According to DFT-LDA, a neutral vacancy on the F sublattice (next to 1 Na and 1 Nb) in tetragonal NbNaCs2OF5 (space group I4mm) (30-atom cell) (remark: doubtful: the average over energy may be far from the value at the Fermi level itself, and can even change the other way) has a density of states within about 0.4 eV of the Fermi energy of 0.362 states/eV per atom.
According to r2SCAN+SOC, monoclinic SnIn5Ag3 (space group Cm) has a density of states within about 0.4 eV of the Fermi energy of 0.378 states/eV per atom.
At the TM level, a neutral H interstitial in WSi2C3 (space group P3m1) (24-atom cell) shows a density of states within about 0.4 eV of the Fermi energy of 0.284 states/eV per atom.
At the GGA-PBEsol level, a neutral vacancy on the Cr sublattice in cubic Cr3As (space group Pm-3n) (32-atom cell) shows a density of states within about 0.4 eV of the Fermi energy of 0.840 states/eV per atom, a spin polarisation in the vicinity of the Fermi level of -0.19 %, a total spin moment m_s of the cell of 0.668 μ_B and a maximum atom-resolved spin moment of 0.471 μ_B.
At the GGA-PBEsol level, Sr on the La site in tetragonal Ti2LaO6 (space group I-42m) (1 in 4) shows a density of states within about 0.4 eV of the Fermi energy of 0.500 states/eV per atom.
According to HSE06 hybrid DFT, Cl on the N site (site 5 of 7) in monoclinic NbZr3Hf3N7 (space group Cm) (1 in 21) (remark: doubtful: the cells may differ in a second way, such as a distortion that only some of them made, so their differences needn't come from the stated change) has a density of states within about 0.4 eV of the Fermi energy of 0.280 states/eV per atom.
At the HSE06 hybrid DFT level, Si on the C site (next to 6 Zr) in trigonal Zr3YC2S2 (space group P3m1) (1 in 8) shows a density of states within about 0.4 eV of the Fermi energy of 0.266 states/eV per atom.
At the GGA-PBEsol level, Ta2CoRu3 (space group R-3m) shows a density of states within about 0.4 eV of the Fermi energy of 1.195 states/eV per atom.